DFT-r2SCAN gives Co2TiGa [Fm-3m] a K0 of 176 GPa. DFT-r2SCAN predicts that YTh2HO5 [P3m1] has a K0 of 172 GPa. DFT-r2SCAN gives Ta2CoB2 [Immm] a K0 of 301 GPa. DFT-r2SCAN predicts that La2PdAs2 [P63/mmc] has a K0 of 86 GPa.